{"formula": "Pm-3m CoAl(110) on Fm-3m CaO(100)", "xc": "r2SCAN+rVV10 with HSE06 band edges", "remark": "this method failed a lab check: a barrier's change between two metals on one substrate", "electron barrier [eV]": 2.48, "hole barrier [eV]": 2.83}